Calculated properties

Calculations on ZrRuAl [Cmcm] with DFT-r2SCAN yield a Zr 4d PDOS at EF (states/eV/Zr atom) of 0.56, a Ru 4d PDOS at EF (states/eV/Ru atom) of 0.45 and an Al 3p PDOS at EF (states/eV/Al atom) of 0.42. With r2SCAN+rVV10, we obtain for monoclinic Cu2ZrTe3 [P21/m] a Cu 3d PDOS at EF (states/eV/Cu atom) of 0.023, a Zr 4d PDOS at EF (states/eV/Zr atom) of 0.11, a Te 5s PDOS at EF (states/eV/Te atom) of 0.00 and a Te 5p PDOS at EF (states/eV/Te atom) of 0.035. With DFT-r2SCAN, we obtain for Ca2Rh2ZnSn3 [Cm] a Ca 3d PDOS at EF (states/eV/Ca atom) of 0.30, a Rh 4d PDOS at EF (states/eV/Rh atom) of 0.47, a Zn 3d PDOS at EF (states/eV/Zn atom) of 0.012, a Sn 5s PDOS at EF (states/eV/Sn atom) of 0.049 and a Sn 5p PDOS at EF (states/eV/Sn atom) of 0.40. With r2SCAN+rVV10, we obtain for tetragonal YIn2Bi [P4/mmm] an Y 4d PDOS at EF (states/eV/Y atom) of 0.51, an In 5s PDOS at EF (states/eV/In atom) of 0.11, an In 5p PDOS at EF (states/eV/In atom) of 0.28, a Bi 6s PDOS at EF (states/eV/Bi atom) of 0.048 and a Bi 6p PDOS at EF (states/eV/Bi atom) of 0.30. Calculations on Hf5MnRh4 [P4/mmm] with DFT-r2SCAN yield a Hf 5d PDOS at EF (states/eV/Hf atom) of 0.54, a Mn 3d PDOS at EF (states/eV/Mn atom) of 0.26 and a Rh 4d PDOS at EF (states/eV/Rh atom) of 0.50. With DFT-r2SCAN, we obtain for tetragonal AgAu5Bi [P4/mmm] an Ag 4d PDOS at EF (states/eV/Ag atom) of 0.045, an Au 5d PDOS at EF (states/eV/Au atom) of 0.11, a Bi 6s PDOS at EF (states/eV/Bi atom) of 0.033 and a Bi 6p PDOS at EF (states/eV/Bi atom) of 0.75. Calculations on La2YCu2 [P4/mbm] with DFT-r2SCAN yield a La 5d PDOS at EF (states/eV/La atom) of 1.27, a La 4f PDOS at EF (states/eV/La atom) of 0.13, an Y 4d PDOS at EF (states/eV/Y atom) of 1.03 and a Cu 3d PDOS at EF (states/eV/Cu atom) of 0.078. With DFT-r2SCAN, we obtain for hexagonal Mg3Pt3In2 [P63/mcm] a Pt 5d PDOS at EF (states/eV/Pt atom) of 0.19, an In 5s PDOS at EF (states/eV/In atom) of 0.096 and an In 5p PDOS at EF (states/eV/In atom) of 0.37.